First-principles data

We ran r²SCAN+rVV10 on Nb3TeS3 (12-30) [P63/m, No. 176] and found that its surface energy γ is 0.84 J m⁻². When Ni(IO3)2 [P3, No. 143] is calculated with r²SCAN+U, the total magnetic moment per atom is 0.00 μ_B/atom. We ran r²SCAN+rVV10 on AgMgInSe3 [Cm, No. 8] and found that its D_calc is 4.94 g cm⁻³, its signed distance to the hull of all other phases (positive above) is 24 meV atom⁻¹ and its cohesion energy is 3.41 eV/atom. When LaSe2 (1 0 -2) [P21/c, No. 14] is calculated with r²SCAN+rVV10, the surface energy γ is 0.78 J m⁻². We ran DFT-HSE06 on Na4MgGa2SnO8 [P2/m, No. 10] and found that its calculated VBM–CBM gap is 4.84 eV. When Fe2Mo3O12 [Pbcn] is calculated with r²SCAN+U, the D_calc is 3.49 g cm⁻³. When KCuHfTeSe2 [Cmcm, No. 63] is calculated with r²SCAN+rVV10, the total magnetic moment per atom is 0.00 μ_B/atom. When the (101) surface of FeNiP [Pnma] is calculated with DFT-r2SCAN, the electron work function is 4.49 eV. When CaY2Hf3Te3 [I4/mmm, No. 139] is calculated with DFT-r2SCAN, the bulk modulus is 67 GPa. We ran DFT-HSE06 on YBiO4 [I41/amd] and found that its calculated min. direct gap is 2.53 eV and its calculated band gap with SOC is 2.55 eV. When NiNb2O6 [P42/mnm, No. 136] is calculated with a search for hops corrected in HSE06 (with a learned potential, which alone relaxed some or all structures) (remark: here with no correction for the supercell's size), the HSE06 hybrid-functional 3D percolation barrier for oxygen vacancy hopping is 1.33 eV. When LiCa7Mg16F48 [P2, No. 3] is calculated with DFT-r2SCAN (remark: the magnetic order is undecided), the total magnetic moment per atom is 0.01 μ_B/atom. We ran DFT-r2SCAN on TiAlSi [P4/nmm, No. 129] and found that its bulk modulus is 118 GPa. When TiPd6Ge [Fm-3m, No. 225] is calculated with DFT-r2SCAN, the D_calc is 10.67 g cm⁻³, the signed distance to the hull of all other phases (positive above) is 83 meV atom⁻¹, the cohesion energy is 4.61 eV/atom and the DOS at E_F is 0.19 per eV per atom. We ran the study of adsorption in HSE06 (starting from r²SCAN's structures) on the (11-20) surface of ZnBeTe2 [R3m] (slab: large) and found that its NH3 adsorption energy (HSE06) is -1.47 eV. When In2Te [Immm, No. 71] is calculated with DFT-PBEsol, the average volume per atom is 33.1 Å³ per atom. We ran r²SCAN+U on FeAlSi4O11 [P1, No. 1] and found that its calculated VBM–CBM gap is 3.22 eV. When LiMg5Nb5O17(SO4) [Cc] is calculated with r²SCANh, the total magnetic moment per atom is 0.00 μ_B/atom. We ran r²SCAN+rVV10 on Rb3Au [Cmcm] and found that its enthalpy of formation is -0.11 eV/atom. We ran DFT-r2SCAN on Co12Pt17 [I-43m, No. 217] and found that its total magnetic moment per atom is 1.10 μ_B/atom. We ran r²SCAN+rVV10 on NiSi3 [P21/m] and found that its D_calc is 4.27 g cm⁻³, its signed distance to the hull of all other phases (positive above) is 121 meV atom⁻¹, its cohesion energy is 4.99 eV/atom and its DOS at E_F is 0.28 per eV per atom. We ran DFT-r2SCAN on Co3NiPd2 [Pm, No. 6] and found that its largest site-resolved magnetic moment is 2.13 Bohr magnetons, its saturation magnetization is 1.15 T, its absolute spin polarisation at the Fermi level is 59 % and its min(E_non-FM) − E_FM is 104 meV per magnetic atom. We ran DFT-r2SCAN on NaCa15Ir8Ta8O48 [P1, No. 1] and found that its D_calc is 7.72 g cm⁻³, its signed distance to the hull of all other phases (positive above) is 43 meV atom⁻¹, its cohesion energy is 6.25 eV/atom and its DOS at E_F is 0.22 per eV per atom. We ran r²SCAN, against HSE06's band edges on interstitial Cu in MgZr4O9 [C2/m] and found that its donor energy level below the bottom of the conduction band is 1.49 eV, its ionization energy of the deepest defect level, measured from the nearer band edge is 2.08 eV and its acceptor ionization energy ΔE_A from the valence band edge is 3.81 eV.